First-principles data

Q: What does r2SCAN give for an O atom (bonded to 1 In and 2 Ga; 2.93 Å from the defect) at interstitial H (charge -1; as a hydroxyl; nearest metals Ga at 2.6 Å, In at 2.6 Å, In at 2.6 Å, In at 2.7 Å and In at 3.2 Å) in indium gallium oxide (amorphous, 1 In per 1 Ga) (remark: not checked against measurements; a learned potential made the glass; it may ionize in a larger cell; metals trap two of the electrons, and in HSE06 such forms are almost never as stable as charge +1; without the cell's charged background, about 0.2 eV higher per unit of positive charge; with the core hole its sign may differ)?
A: The initial-state O 1s binding-energy shift (relative to its element's mean in the defect-free film) is 0.26 eV and the initial-state O 1s binding-energy shift (relative to the same atom without the defect) is -0.07 eV.

Task: estimate the B2GP-PLYP-D3(BJ)//ωB97X-D3(BJ) result for the polar dissociation of an isolated Zr(SiH$_{3}$)Cl$_{3}$ molecule to ZrCl$_{3}$⁺ and SiH$_{3}$⁻ by electron impact (remark: not checked against measurements).
Answer: thermochemical threshold energy at 0 K 9.00 eV

Q: What does RPBE give for interstitial carbon at the Σ3 (111)[1$\bar{1}$0] symmetric tilt GB in RuAl (CsCl structure type) (one solute atom per 0.62 nm²) (remark: not checked against measurements)?
A: The segregation energy from an interstitial site in bulk RuAl (negative if bound) (most stable site) is 0.33 eV.

Task: estimate the rev-vdW-DF2 result for the reaction Ru(dmpd)* + O* → Ru(CH3C(CH2)CC(CH2)CH3)* + OH* on Ru(10-11) (dmpd: 2,4-dimethylpentadienyl) (remark: this method puts whole depositions too far uphill).
Answer: reaction energy (each species adsorbed separately) 0.36 eV

Q: What does LDA give for monoclinic (P21/c) Hf0.5Zr0.5O2 with La on 6.25% of the cation sites and compensating vacancies on 1.56% of the O sites (clamped to the polar phase's (001) plane at -1% biaxial strain, in its own lowest orientation, one quasi-random Hf15Zr15La2O63 cell) (remark: not checked against measurements)?
A: The mean static permittivity (at fixed strain) is 18.6, the static permittivity normal to the film (at fixed strain, with its long axis along the film's normal and its twofold axis in the film's plane) is 15.9, the mean optical permittivity is 5.16, the lowest principal static permittivity (at fixed strain) is 15.7, the middle principal static permittivity (at fixed strain) is 19.5 and the highest principal static permittivity (at fixed strain) is 20.5.

Task: estimate the ωB97X-D3(BJ) result for the vapor-phase ligand metathesis of Ga(CH$_{3}$)$_{3}$ with BCl$_{3}$ giving Ga(CH$_{3}$)$_{2}$Cl and BCl$_{2}$CH$_{3}$.
Answer: Ga-C distance (reacting bond in the first reactant) 1.97 Å, Ga-C Mayer bond order (reacting bond in the first reactant) 1.03, Hirshfeld charge on the Ga in the first reactant 0.52 e, B-Cl distance (reacting bond in the second reactant) 1.74 Å, B-Cl Mayer bond order (reacting bond in the second reactant) 1.33 and Hirshfeld charge on the B in the second reactant 0.16 e

Task: estimate the PBEsol result for the crystal surface cut parallel to the (5 $\bar{1}$ 1) plane of cubic TiN [Fm$\bar{3}$m] (unreconstructed, vicinal to (100), lowest-energy edge termination in PBEsol at midway chemical potentials, whose least coordinated atom is N with 3 neighbours, with 0.5 more N atoms per period than the crystal and its terraces would have) (remark: not checked against measurements).
Answer: work function 4.00 eV

Task: estimate the rev-vdW-DF2 result for MoH2Cp2 adsorbed on Mo/N-terminated β-Mo2N(001).
Answer: zero-point energy change on adsorption -0.15 eV, net Bader charge on the adsorbate -1.16 e, work function change on adsorption (one adsorbate per 1.62 nm²) -0.52 eV and highest harmonic wavenumber of the adsorbate 3155 cm-1

Task: estimate the r2SCAN+rVV10 result for rock-salt AlN co-doped with 8.33 at.% Ca and 8.33 at.% Hf (cation basis) (stress-free, one quasi-random Al40Ca4Hf4N48 cell) (remark: not checked against measurements).
Answer: lattice constant a 4.174 Å

Task: estimate the B2GP-PLYP-D3(BJ)//ωB97X-D3(BJ) result for the gas-phase ion-pair dissociation e⁻ + SiH$_{2}$FCl → SiH$_{2}$Cl⁺ + F⁻ + e⁻ (remark: not checked against measurements).
Answer: thermochemical threshold energy at 0 K 11.01 eV

Q: What does r2SCAN give for an O atom (bonded to 1 In, 1 Ga and 2 Zn; 3.40 Å from the defect) at an O vacancy (charge +2; the missing O was bonded to 3 In and 1 Ga; nearest metals In at 2.3 Å, In at 2.3 Å, Ga at 2.5 Å, In at 2.6 Å and In at 3.4 Å) in In-Ga-Zn oxide (amorphous, 5:1:3 metal atomic ratio) (remark: not checked against measurements; a learned potential made the glass; without the cell's charged background, about 0.2 eV higher per unit of positive charge; with the core hole its sign may differ)?
A: The initial-state O 1s binding-energy shift (relative to its element's mean in the defect-free film) is 0.31 eV and the initial-state O 1s binding-energy shift (relative to the same atom without the defect) is -0.08 eV.

Task: estimate the LAK with a full core hole on r2SCAN geometries result for an O atom (neighbours Zn at 1.86 Å (which has 3 O), Zn at 1.93 Å (4 O), In at 2.05 Å (5 O)) in low-density amorphous InGaZnO$_{4}$ (4.75 g/cm³) (defect-free, quenched sample 1, 1 eV broadening, energy scale calibrated to ZnO's measured peak) (remark: not checked against measurements; a learned potential made the glass).
Answer: peak cross-section of the O K-edge absorption (1st of 3 peaks) 1.11 Mb, peak cross-section of the O K-edge absorption (2nd of 3 peaks) 0.72 Mb and peak cross-section of the O K-edge absorption (3rd of 3 peaks) 0.43 Mb

Q: What does r2SCAN give for the vacancy-arsenic pair (Vac$_{\mathrm{C}}$–As$_{\mathrm{Si}}$) in 4H-SiC [P6$_{3}$mc] (4H polytype, charge -1, on the C site with 4 Si at 1.89 Å and the Si site with 4 C at 1.89 to 1.90 Å) (remark: the vacancy's electrons may be shared out unevenly)?
A: The Bader charge of Si (one atom 2.0 Å from the defect's centre) is 1.85 e, the Bader charge of Si (mean over 2 atoms 2.3 Å from the defect's centre) is 1.77 e, the Bader charge of C (mean over 3 atoms 2.5 Å from the defect's centre) is -2.32 e, the Bader charge of Si (one atom 3.0 Å from the defect's centre) is 2.73 e, the Bader charge of C (mean over 4 atoms 3.1 Å from the defect's centre) is -2.65 e and the Bader charge of Si (mean over 3 atoms 3.2 Å from the defect's centre) is 2.73 e.

Q: What does PBEsol (partly with r2SCAN force constants) + T-matrix and Boltzmann transport give for Bi on Si's site in diamond cubic Si [Fd-3m] (charge +1, no free-carrier scattering, 1e20 defects/cm³) (remark: the same calculation in r2SCAN missed its lab check on dopants that give free carriers; from a small supercell, whose images affect the defect strongly)?
A: The lattice thermal conductivity at 300 K (with only the defect's mass change) is 49.1 W/(m K) and the lattice thermal conductivity at 300 K (with only the defect's force-constant change) is 109 W/(m K).

Task: estimate the detailed balance with unit sticking on optB88-vdW//rev-vdW-DF2 result for adsorbed HCp on the (100) surface of CoSi terminated by both cobalt and silicon (remark: the same calculation in rev-vdW-DF2 missed its lab check on binding energies).
Answer: log10 of the desorption rate constant in s⁻¹ (200 °C) 3.4, log10 of the desorption rate constant in s⁻¹ (300 °C) 6.0 and log10 of the desorption rate constant in s⁻¹ (400 °C) 7.8

Task: estimate the HSE06 result for an O vacancy with added N near the interface of amorphous Al2O3 on amorphous InGa3Zn2O8 (0.4 Å into the amorphous Al2O3 from interface 2) (remark: one site in one model).
Answer: net spin moment (charge state +4) 1 μB, length of the N atom's shortest bond, to O (charge state +4) 1.307 Å, intrinsic atomic orbital (IAO) charge of the N atom (charge state +4) 0.04 e and largest Hirshfeld spin of one atom, on N (charge state +4) 0.58 μB

Task: estimate the r2SCAN+rVV10 result for the reaction SiMe2(C2H4CF3)(NMe2) → SiMe2(C2H4CF3)* + NMe2* (SiMe2(C2H4CF3)(NMe2) = (dimethylamino)dimethyl(3,3,3-trifluoropropyl)silane) on bare Cu(111) (0.88 nm² cell) (remark: not checked against measurements).
Answer: reaction energy (from the separated reactants to the adsorbed products) -0.61 eV

Task: estimate the r2SCAN ΔSCF on r2SCAN+rVV10 geometries result for a surface Ti atom (bonded to 7 Si, and to Cl and 2 Si of the adsorbate; 0.1 Å above the adsorbate-free surface's top heavy atom) beside reacted Si2Cl6 (split into Cl2Si2 (on Si and Ti), 3 × Cl (on Ti) and Cl (on Si and Ti)) on clean (001) face of TiSi$_{2}$ in the C54 structure (coverage 0.64 per nm²) (remark: its lab check passed, but had no case like this; the thin slab distorts; the surface is metastable, as it has a lower form; other products may be lower).
Answer: core-level Ti 2p3/2 binding-energy shift (relative to the substrate's own line) 0.66 eV, initial-state part of the Ti 2p3/2 shift (relative to the substrate's own line) 1.03 eV and final-state (screening) part of the Ti 2p3/2 shift (relative to the substrate's own line) -0.37 eV

Q: What does r2SCAN+rVV10 give for one He atom in amorphous SiOCN with 11% H (modelled as Si40O40N18C10H14) (at one cell's lowest site, centred 2.69 Å from the nearest atom of the undisturbed glass, closest contact He to H 2.69 Å) (remark: not checked against measurements; the glass is a bond-switching model)?
A: The solution energy (from the free gas, negative if bound) is -0.04 eV and the zero-point correction to the solution energy is 0.01 eV.

Task: estimate the PBEsol (partly with r2SCAN force constants) + T-matrix and Boltzmann transport result for a ruthenium-for-boron substitution (Ru$_{\mathrm{B}}$) in zinc-blende BAs (charge +1, no free-carrier scattering, 1e20 defects/cm³) (remark: the same calculation in r2SCAN missed its lab check on dopants that give free carriers; from a small supercell, whose images affect the defect strongly).
Answer: mean phonon-defect scattering rate from the mass change alone (1.5 THz) 0.45 ns⁻¹, mean phonon-defect scattering rate from the mass change alone (2 THz) 1.8 ns⁻¹, mean phonon-defect scattering rate from the mass change alone (3 THz) 24 ns⁻¹, mean phonon-defect scattering rate from the mass change alone (4 THz) 88 ns⁻¹, mean phonon-defect scattering rate from the mass change alone (6 THz) 27 ns⁻¹ and mean phonon-defect scattering rate from the mass change alone (8 THz) 29 ns⁻¹

Task: estimate the PBEsol on r2SCAN+rVV10 geometries result for substitutional Zn on the Al site at the 180° domain wall lying in the (11$\bar{2}$0) plane of wurtzite AlN (the armchair inversion boundary, charge -1, one defect per 107 Å² of wall, wall moving held flat) (remark: not checked against measurements).
Answer: barrier for the same area of wall without the defect 1.873 eV

Task: estimate the HISS result for a Si_3≡Si• centre near the interface of SiO$_{2}$ on Si$_{0.75}$Ge$_{0.25}$(001) strained to Si (0.8 Å into the Si0.75Ge0.25 from interface 2, total charge +1, reaction: Si-H + H on an anion → bare Si + H2) (remark: one path at one site in one model; the H2 is bound to the site; the reactants have a lower arrangement; the same calculation in HSE06 missed its lab check).
Answer: forward barrier 0.36 eV and reaction energy (final less initial state) 0.04 eV

Q: What does rev-vdW-DF2 on r2SCAN+rVV10 geometries give for one Au atom on free-standing monolayer 1H-MoS2 with Re in place of one Mo (remark: not checked against measurements)?
A: The barrier to pass through the sheet from where it lands is 5.57 eV.

Task: estimate the HSE06 result for Si on Al's site next to interstitial H in alpha-Al2O3 [R-3c] (charge -1, spin 1/2, about C3 symmetry, nucleus: O with 3 Al at 1.78 to 1.88 Å, 2.6 Å from the atom with the most spin, mean of 3 alike).
Answer: isotropic ¹⁷O hyperfine coupling a -50.0 MHz, axial ¹⁷O hyperfine coupling b (A∥ = a + 2b) -7.19 MHz, quadrupole coupling eQVzz/h of ¹⁷O 2.98 MHz, field-gradient asymmetry η 0.65, net spin on the atom (in its Voronoi cell) 0.060 electrons and net s spin on the atom (in its PAW sphere) 0.006 electrons

Q: What does transition-state theory on RPBE//r2SCAN+rVV10 give for the reaction O-Hf(C5H5)(NMe2)2* + NH3 → O-Hf(NH2)(NMe2)2* + CpH (co-reactant's ligand exchange; following O-H* + HfCp(NMe2)3 → O-Hf(C5H5)(NMe2)2* + HNMe2; the grafted Hf is bonded to one O of the surface) on α-cristobalite SiO$_{2}$(101) surface with a single-silanol density of 4.9 nm⁻² (1.63 nm² cell) (remark: r2SCAN+rVV10 missed its lab check on barriers; a barrierless path may exist; a higher saddle may lie on the way; the products lie above the transition state)?
A: The log10 of the rate of crossing the barrier in s⁻¹ (from the gas at 1 Torr, per free site, 100 °C) is -10.7, the log10 of the rate of crossing the barrier in s⁻¹ (from the gas at 1 Torr, per free site, 200 °C) is -7.9, the log10 of the rate of crossing the barrier in s⁻¹ (from the gas at 1 Torr, per free site, 300 °C) is -6.0, the log10 of the rate of crossing the barrier in s⁻¹ (from the gas at 1 Torr, per free site, 400 °C) is -4.6, the log10 of the rate constant of crossing the barrier in s⁻¹ (from the adsorbed state, 100 °C) is -3.7 and the log10 of the rate constant of crossing the barrier in s⁻¹ (from the adsorbed state, 200 °C) is -0.2.

Task: estimate the transition-state theory on optB88-vdW//r2SCAN+rVV10 result for the reaction O-H* + MoO2Cl2 → O-MoO2Cl* + HCl at a full inhibitor layer of bis(dimethylamino)dimethylsilane (bound by SiMe2(NMe2)2 + H* → SiC4H12N* + C2H7N; 2.0 per nm²), less one molecule per cell, on a-TiO$_{2}$ slab with 4.1 surface OH per nm² (1.46 nm² cell, gas at 10 Pa) (remark: not checked against measurements; one patch of a glass that a learned potential made; with estimated vibrations).
Answer: log10 of the net rate per site in s⁻¹, ignoring competing reactions (250 °C) 2.1, log10 of the net rate per site in s⁻¹, ignoring competing reactions (400 °C) 1.6 and log10 of the net rate per site in s⁻¹, ignoring competing reactions (550 °C) 1.3

Q: What does HSE06 on r2SCAN geometries give for SnO$_{2}$ (space group P42/mnm) with 1.56% of the O atoms replaced by Cl (8.6×10²⁰ cm⁻³) (periodic array of neutral dopants, at the undoped r2SCAN lattice, site symmetry mm2, no spin-orbit coupling) (remark: this method missed its lab check; another form is close in energy, and other methods may prefer it)?
A: The calculated change in the band gap on doping (between the host-like band edges) is -0.084 eV.

Q: What does r2SCAN give for an O atom (bonded to 3 Ga; 3.90 Å from the defect) at an O vacancy holding one H (charge +1; as H on metal; the missing O was bonded to 3 Ga; nearest metals Ga at 1.8 Å, Ga at 2.0 Å, Ga at 2.3 Å, Ga at 3.1 Å and Ga at 3.2 Å) in amorphous Ga$_{2}$O$_{3}$ (a-Ga$_{2}$O$_{3}$) (remark: not checked against measurements; a learned potential made the glass; without the cell's charged background, about 0.2 eV higher per unit of positive charge; with the core hole its sign may differ)?
A: The initial-state O 1s binding-energy shift (relative to its element's mean in the defect-free film) is -0.36 eV and the initial-state O 1s binding-energy shift (relative to the same atom without the defect) is -0.01 eV.

Task: estimate the CCSD(T)//ωB97X-D3(BJ) result for the gas-phase dissociation ZrCpCl → ZrCp + Cl (remark: not checked against measurements; a ground state's spin is unsure).
Answer: bond dissociation energy at 0 K 5.66 eV

Task: estimate the RPBE ΔSCF on r2SCAN+rVV10 geometries result for a C atom (bonded to H, O and C, and to 2 Mo of the surface) of intact adsorbed MeCHO on O(2×1)/Mo(110) with threefold-hollow adsorption at θ_O = 0.5 (coverage 0.89 per nm²).
Answer: core-level C 1s binding energy (from the Fermi level, calibrated to one measured line) 284.94 eV

Q: What does binary-encounter-Bethe (BEB) theory on Hartree-Fock orbitals with an ωB97M-V threshold give for gaseous InHCl (name: chlorohydridoindium) (remark: not checked against measurements)?
A: The peak total electron-impact ionization cross section is 7.85 Å² and the electron energy at the peak of the ionization cross section is 68 eV.

Q: What does RPBE give for diffusion of the interstitial C along the (112)[1-10] symmetric tilt grain boundary in C11b WSi2 (remark: not checked against measurements)?
A: The migration barrier (along [1-10]) is 1.46 eV, the migration barrier (along [11-1]) is 1.42 eV, the migration barrier in the easiest direction minus the bulk's is 0.63 eV and the migration barrier in the easiest direction minus the bulk's, plus the segregation energy is -1.46 eV.